Simulation summary

Cs2PdS2 (space group Cmc21, orthorhombic), (110) surface plane, 10.6 Å thick film; hybrid DFT (HSE06); valence band maximum below the vacuum level: 2.33 eV
CuInS2, (010) thin film, thickness: approx. 8 Å, indexing: ordered cell; WC; valence band maximum below the vacuum level: 5.35 eV
Mg2BN2Br (space group C2/c, monoclinic), (010) surface plane, 9.9 Å thick film; DFT-LDA; valence band maximum below the vacuum level: 5.46 eV
KAg2VO4 (space group I-42m, tetragonal), (100) surface plane, 14.5 Å thick film; mBEEF; valence band maximum below the vacuum level: 5.62 eV